Crystal  Symmetry  Method  Calculated least direct gap [eV]  lab value
palladium sulfate  C2/c, no. 15  HSE06  3.16  -
indium monosulfide  I4/mcm, no. 140  HSE06  0.57  InS (β, orthorhombic): smallest direct gap = 2.58 eV
Cd3Hg2SeS4  I-4m2, no. 119  r²SCAN+rVV10  0.49  -
Rh5In4Li2NaF30  P-3, no. 147  HSE06  3.12  -